Computed values

DFT (PBEsol) run on CaTi2N3 (space group Immm) finished: cell volume per atom = 11.6 Å³ per atom
PET-MAD-S 1.6 (machine-learned potential) run on cesium thallium niobium selenide (CsTl₂NbSe₄) (space group #121) finished: cell volume per atom = 34.5 Å³ per atom
DFT (PBEsol) run on Hf2SnTe3H6 (space group Cm) finished: density of states within about 0.4 eV of the Fermi energy = 0.333 states/eV per atom
rVV10 run on indium aluminum telluride (InAlTe₃) (space group #12) finished: highest zone-center phonon frequency of the computed cell = 306.1 cm^-1
LDA (VWN) run on InSb (indium antimonide) (space group #63), +3.6% biaxial strain parallel to (010) finished: calculated band gap = 0.00 eV [measured: unstrained InSb (F-43m): band gap 0.17 eV (298 K)]
HISS+SOC run on Ba₂ZnO₂Cl₂ (space group #12) finished: bulk modulus B = 40 GPa
hybrid DFT (HSE06) run on NbWAu2 (space group Pmmm), on the lattice of NbWIr2 finished: calculated band gap = 0.00 eV
r²SCAN+D3(BJ)-ATM run on MgZn2S3 (space group Imm2) finished: formation energy = -1.25 eV/atom
DFT (PBEsol) run on BaSrMgAs2 (space group Cmc21) (remark: doubtful) finished: static ε_r = 16.9
DFT (PBEsol) run on NaAuF4 (space group C2/m) finished: static ε_r = 4.3
HSE06+D3(BJ) run on palladium tin selenide (Pd₅SnSe₂) (space group #139), -3% biaxial strain parallel to (001) finished: density of states within about 0.2 eV of the Fermi energy = 0.230 states/eV per atom, energy difference ΔE with respect to the unstrained lattice = 17.75 meV atom⁻¹, avg. in-plane stress (+ = tension) = -6.045 GPa
BEEF-vdW run on tungsten molybdenum carbide (WMo₂C₃) (space group #8) (remark: doubtful: it includes the strain energy of another functional's geometry) finished: formation energy = -0.17 eV/atom